Computed values

When Ba3 Ge4 Sn2 (space group C2/m) is calculated with DFT (r2SCAN), the 400–700 nm absorption cross section per volume of a sphere in water in the small-particle limit is 11 μm²/μm³ and the 700–1350 nm absorption cross section per volume of a sphere in water in the small-particle limit is 3.1 μm²/μm³.
When Bi1 Cu4 Sr1 (space group F-43m) is calculated with DFT (r2SCAN), the average imaginary part of the interband relative permittivity (800–2500 nm) is 29.
We ran DFT (r2SCAN) on Hf3 O8 Sr2 (space group C2/m) and found that its C11 is 162 GPa, its C12 is 60.8 GPa, its C13 is 79.8 GPa, its C22 is 240 GPa, its C23 is 106 GPa and its C33 is 209 GPa.
We ran r2SCAN+U on Er5 Mo2 O12 (space group C2) and found that its density-of-states mass of conduction electrons is 2.7 mₑ, its electron effective density of states (Nc) at 300 K is 1.1e+20 cm^-3, its energy of the next same-spin conduction band above the lowest conduction band is 0.11 eV, its hole effective mass mh* is 25 mₑ, its valence band DOS mass is 13 mₑ and its effective valence band density of states (300 K) is 1.2e+21 cm^-3.
We ran DFT (r2SCAN) on C14H13N5O5S (space group P-1) and found that its bandgap (r2SCAN, SOC not included) is 2.57 eV.
When monoclinic Sr2CaWO6 is calculated with DFT (r2SCAN), the bandgap pressure coefficient αP is 12.8 meV/GPa, the calculated dE_g/d ln V is -1.64 eV, the calculated dE_g^dir/d ln V is -1.72 eV and the bulk modulus under hydrostatic loading is 128 GPa.
When Cs2RbHfOF5 (space group I4mm) is calculated with DFT (r2SCAN), the Hf–O nearest-neighbor distance is 1.87 Å, the Hf–F nearest-neighbor distance is 2.05 Å, the Rb–F nearest-neighbor distance is 2.68 Å and the Cs–F nearest-neighbor distance is 3.26 Å.
When Ge1 Te5 Tl2 (space group P4/mbm) is calculated with r2SCAN+rVV10, the mean net atomic charge of Tl from Bader analysis is 0.47 e, the mean net atomic charge of Ge from Bader analysis is 0.41 e and the mean net atomic charge of Te from Bader analysis is -0.27 e.
We ran DFT (r2SCAN) on Sb1 Sc3 Se2 (space group C2/c) and found that its L* (CIELAB colour) is 61, its a* value is -2, its b* is -4 and its C* value in CIELAB color space is 4.
When O6 Pb1 Sn1 Sr2 (space group P21/c) is calculated with DFT (r2SCAN), the Vzz(Sn) is 1.02 ×10²¹ V/m² and the Sn-site field-gradient asymmetry parameter is 0.75.
When Cd2 Hg1 Se1 Te2 (space group Cmc21) is calculated with r2SCAN+rVV10, the ratio of bulk to shear moduli (K/G) is 3.47, the vl is 3.12 km/s, the shear-wave speed cs is 1.42 km/s, the Debye sound velocity vD is 1.60 km/s, the θD is 150 K and the lower limit of lattice thermal conductivity is 0.33 W m-1 K-1.
When Li1 Mn2 O10 S2 (space group P1) is calculated with hybrid DFT (HSE06), the size of the largest magnetic moment inside any manganese atomic sphere is 3.15 μB and the size of the largest magnetic moment inside any oxygen atomic sphere is 0.57 μB.